Within r2SCAN+rVV10, Al2MgTe3Se [P1] is found to have a ΔE_f of -0.8 eV atom⁻¹.

Ni20Ti3B6 [Fm-3m] was studied in r2SCAN meta-GGA, where its ħω_p equals 2.6 eV, its root-mean-square Fermi velocity equals 0.18 ×10⁶ m/s, its electron–phonon coupling-weighted log-average phonon energy ħω_log equals 27 meV, its Allen–Dynes root-mean-square phonon frequency ω_2 equals 35 meV, its product λ⟨ω²⟩ of electron-phonon coupling strength and mean-square phonon energy equals 380 meV² and its phonon energy at 50% of the integrated e-ph coupling strength λ equals 25 meV.